Calculated properties

CrPtYO5 [Pna21, no. 33] was studied in r2SCAN+U, where its magnetic moment equals 0.00 μB/atom.

WTaCuO7 [P-1, no. 2] was studied in the learned potential PET-OMATPES, at its own relaxed structure and not DFT's, where its volume in a learned potential, at its own relaxed structure equals 11.17 Å³ per atom, its formation energy in a learned potential, at its own relaxed structures equals -2.060 eV per atom and its energy above rivals in a learned potential, at its own relaxed structures equals 69 meV per atom.

Within DFT-r2SCAN, W2BaO7 [P21/c, no. 14] is found to have a formation energy of -2.62 eV/atom.

VAlFeO5 [C2/c, no. 15] was studied in r2SCAN+U, where its largest atomic moment equals 3.96 μB, its magnetisation equals 0.50 T and its lead of parallel spins over the best other order equals -37 meV per magnetic atom.

Y3N [P-3m1, no. 164] was studied in DFT-r2SCAN, where its volume equals 23.6 Å³/atom.

Within DFT-PBEsol, Nb4Mn6NiBe [P-3m1] is found to have a bulk modulus of 250 GPa.

Within HSE06+MBD-FI (on r2SCAN+D3's structures), BeTe2O3F4 [Pmn21, no. 31] (scheme: MBD-FI, parts: layers) is found to have an exfoliation energy in HSE06+MBD-FI of 57.4 meV/Å².

SnGaBi2Te6 [P21/m, no. 11] was studied in r2SCAN+rVV10, where its density equals 6.83 g/cm³, its energy above competing phases equals 26 meV/atom, its cohesive energy equals 2.93 eV/atom and its states at Fermi level equals 0.30 per eV per atom.

Within DFT-r2SCAN, CdCuAgGeSe4 [I-4, no. 82] is found to have an electronic permittivity by r2SCAN of 11.52.

Within DFT-r2SCAN, Ga8Fe4Ti [I4/mmm, no. 139] is found to have a density of 7.49 g/cm³, a cohesive energy of 3.67 eV/atom and a states at Fermi level of 0.424 per eV per atom.

Within DFT-HSE06, V4O5 [P41, no. 76] is found to have a mean altermagnetic splitting in HSE06 of 0.046 eV.

SiCl4 (silicon tetrachloride) [Pbcn, no. 60] was studied in DFT-r2SCAN, where its formation energy equals -1.44 eV/atom.

Within r2SCAN+rVV10, YLiTeS [R3m, no. 160] is found to have a formation energy of -1.79 eV/atom.

ZrCo2Ge [Fm-3m, no. 225] was studied in DFT-r2SCAN, where its density equals 8.51 g/cm³, its energy above competing phases equals 87 meV/atom, its cohesive energy equals 5.18 eV/atom and its states at Fermi level equals 0.18 per eV per atom.

Within DFT-r2SCAN, Al4PdFe3 [I4/mmm, no. 139] is found to have a density of 6.12 g/cm³, a cohesive energy of 4.44 eV/atom and a states at Fermi level of 0.365 per eV per atom.

Within r2SCAN+rVV10, Al4Cu2Fe3Mg [P4/mmm, no. 123] is found to have a formation energy of -0.18 eV/atom.

Within DFT-r2SCAN, LiLa2Cr3O12C2 [P-1, no. 2] is found to have a density of 4.83 g/cm³, an energy above competing phases of 24 meV/atom and a cohesive energy of 6.01 eV/atom.

VSe [P63/mmc] was studied in r2SCAN+rVV10, where its bulk modulus equals 87 GPa.

Within r2SCAN+DMFT at 600 K with a fixed double counting, paramagnetic, Sr3Lu2Fe2Nb2As2N6S [I4mm] is found to have a paramagnet's gap by DMFT of 0.0 eV, a largest instantaneous local moment along one axis by DMFT of 2.12 μB and a paramagnet's largest lasting local moment along one axis by DMFT of 1.04 μB.

Within r2SCAN+rVV10, Sb2Si2Te15 [P-31m, no. 162] (NSP calculation) is found to have a density of 5.85 g/cm³ and a cohesive energy of 2.81 eV/atom.

Within r2SCAN+rVV10, Ni2CoTiSb4 [R-3m, no. 166] is found to have a magnetic moment of 0.00 μB/atom.

Within DFT-r2SCAN, MoW2N5 [P31m, no. 157] is found to have a formation energy of -0.46 eV/atom.

CaTe (calcium telluride) [P63/mmc, no. 194] was studied in DFT-r2SCAN, where its density equals 4.24 g/cm³, its energy above competing phases equals 40 meV/atom and its cohesive energy equals 4.06 eV/atom. When CaTe (B1, Fm-3m) is measured, the density is 4.33 g/cm³. When CaTe (Fm-3m) is measured, the cohesive energy is 662 kJ/mol (heats of formation).

AgCuO2 [C2/m] was studied in DFT-r2SCAN, where its magnetic moment equals 0.00 μB/atom.